Q: What does DFT (r2SCAN) give for a free-standing 1.84 nm thick (010) film of NiSi in Pnma (11 atomic layers, 300 K, current along [001]) (remark: not checked against measurements)?
A: The ballistic conductance per unit width at E − E_F = -0.2 eV is 10.1 G₀/nm, the ballistic conductance per unit width at E − E_F = -0.1 eV is 10.2 G₀/nm, the ballistic conductance per unit width at E − E_F = +0.1 eV is 9.81 G₀/nm and the ballistic conductance per unit width at E − E_F = +0.2 eV is 9.98 G₀/nm.

Task: estimate the r²SCAN with a full core hole result for an O atom (neighbours Ga at 1.87 Å (which has 4 O), Zn at 1.95 Å (4 O), Zn at 2.10 Å (4 O), Zn at 2.11 Å (4 O)) in a-InGaZnO (In:Ga:Zn = 1:3:6) (defect-free, quenched sample 4, 1 eV broadening, energy scale calibrated to ZnO's measured peak) (remark: not checked against measurements; a learned potential made the glass).
Answer: maximum cross-section σ_max of the 1st of 4 O K-edge absorption peaks 1.41 Mb, O K-edge XAS intensity at the top of peak 2 of 4 (as a cross section) 0.88 Mb, σ_abs at the 3rd of 4 O K-edge peaks 0.40 Mb and absolute height of the 4th of 4 oxygen K-edge XAS peaks 0.43 Mb

Q: What does r²SCAN + SOC + Boltzmann transport with a constant mean free path give for HfIrSn in P-62m (r2SCAN structure) (remark: not checked against measurements)?
A: The transverse Lorentz-force magnetoresistance Δρ/ρ (mean over three axes, B × MFP = 100 T nm) is 1.0 %, the transverse Lorentz-force magnetoresistance Δρ/ρ (mean over three axes, B × MFP = 1000 T nm) is 41 %, the orbital LMR at B × MFP = 100 T nm (mean of three axes) is 0.26 % and the orbital LMR at B × MFP = 1000 T nm (mean of three axes) is 6.3 %.

Task: estimate the DFT (r2SCAN) result for P21/c-phase ZrO2 doped with germanium (3.12% of cations) and containing uncompensated oxygen vacancies (3.12% of oxygen sites) (stress-free, one quasi-random Zr31GeO62 cell) (remark: not checked against measurements).
Answer: energy above the polar orthorhombic phase (Pca2_1) -40.0 meV per formula unit

Q: What does DFT (PBEsol) give for TiO2 in the rutile structure with Al on 2 of the Ti sites and Li on 2 of the interstitial sites in 8 formula units (lowest arrangement found, stress-free, space group C2, the ideal rutile cell's axes a ≤ b) (remark: the same calculation in r2SCAN+rVV10 missed its lab check; undoped rutile TiO2 comes out much too soft)?
A: The soft-mode wavenumber along a is 195 cm^-1, the soft phonon frequency for polarization along b is 195 cm^-1, the soft-mode wavenumber along c is 162 cm^-1, the fraction of the a-axis ionic permittivity due to the soft mode is 0.42, the ratio of the soft-mode dielectric strength to the ionic permittivity along b is 0.38 and the c-axis soft-mode contribution normalized to the c-axis ionic dielectric constant is 0.25.

Q: What does harmonic transition-state theory on RPBE//rev-vdW-DF2 give for the surface reaction H2O(ads) + Cl(ads) → HCl(ads) + OH(ads) on γ-TiAl(110), Al-terminated (remark: a lower minimum lies just before the saddle)?
A: The log10 of the site-normalized forward rate constant in s⁻¹ at unit coverages, 200 °C is 6.3, the log10 of the site-normalized forward rate constant in s⁻¹ at unit coverages, 300 °C is 7.2 and the log10 of the site-normalized forward rate constant in s⁻¹ at unit coverages, 400 °C is 7.8.

Task: estimate the ωB97M-V/SMD//B3LYP-D4 result for the wet-etch reaction in which aqueous HF2⁻ breaks the Si-Si bond of silicon modeled as a SiH2(SiH3)-SiH3 cluster (3 further explicit waters, etchant at 1 mol/L, associative path) (remark: this method missed its lab check; no saddle was found, so a constrained structure stands in for it).
Answer: relative Gibbs energy of TS2 (Si-Si cleavage, 25 °C, separated reactants = 0) 104.5 kJ mol⁻¹

Q: What does DFT (r2SCAN) give for carbon interstitial migration in W (path: the lowest for long-range travel) (remark: the same calculation in PBEsol missed its lab check)?
A: The migration volume ΔV_m = ∂E_m/∂P is 1.3 Å^3, the lowest slope of migration energy vs. tensile biaxial strain in the (110) plane among hop orientations is -78 meV/%, the dE_m/dε for in-plane biaxial strain, (110) plane (ε > 0 in tension, max. over orientations) is 65 meV/%, the minimum strain derivative of the migration barrier over orientations, uniaxial stress along [100] (tensile strain positive) is -79 meV/% and the largest (most positive) strain coefficient of the migration energy among orientations, under uniaxial tension along [100] is 121 meV/%.

Q: What does optB88-vdW//rev-vdW-DF2 give for the step N2H4* + Cl* → NH2NH* + HCl* on Ru(0001) with a preadsorbed Cl coverage of 6.9 nm⁻² (1.02 nm² cell) (remark: the same calculation in rev-vdW-DF2 missed its lab check on clean surfaces' barriers; an adsorbed state may be short-lived; the barrier may be too high, as the path starts above the reactants' lowest state)?
A: The reverse activation barrier from the separately adsorbed products is 0.43 eV.

Q: What does harmonic transition-state theory on RPBE//rev-vdW-DF2 give for the reaction cyclo[CH2CH2CH2CHCH]* → cyclo[CH2CH2CHCHCH]* + H* on Si-terminated tetragonal MoSi2(112)?
A: The base-10 logarithm of the forward reaction rate constant in s⁻¹ at 200 °C is 6.5, the base-10 logarithm of the forward reaction rate constant in s⁻¹ at 300 °C is 7.8, the base-10 logarithm of the forward reaction rate constant in s⁻¹ at 400 °C is 8.7 and the log10 of the fraction of gas-phase collisions with the surface that lead to reaction at 300 °C is -7.4.

Task: estimate the r²SCAN+rVV10 result for polar orthorhombic (Pca21) Hf0.5Zr0.5O2 with Y on 12.5% of the cation sites, Ge on 6.25% of the cation sites and compensating vacancies on 3.12% of the O sites (stress-free, one quasi-random Hf13Zr13Y4Ge2O62 cell, single domain, axis 1 the long one and 3 along the polarization as counted from fluorite) (remark: not checked against measurements).
Answer: elastic constant C44 63 GPa, elastic constant C55 66 GPa and elastic constant C66 96 GPa

Task: estimate the PBEsol (partly with r²SCAN force constants) + T-matrix and Boltzmann transport result for a potassium-for-indium substitution in bixbyite In2O3 (S6-symmetric In site, charge -2, no free-carrier scattering, 1e20 defects/cm³) (remark: the same calculation in r2SCAN missed its lab check on dopants that give free carriers; rough, as an atom is too loosely held to be harmonic).
Answer: average defect scattering rate of 0.5 THz phonons from mass contrast alone 0.0073 ns⁻¹, average defect scattering rate of 1 THz phonons from mass contrast alone 0.11 ns⁻¹, average defect scattering rate of 1.5 THz phonons from mass contrast alone 0.54 ns⁻¹, average defect scattering rate of 2 THz phonons from mass contrast alone 1.8 ns⁻¹, average defect scattering rate of 3 THz phonons from mass contrast alone 14 ns⁻¹ and average defect scattering rate of 4 THz phonons from mass contrast alone 31 ns⁻¹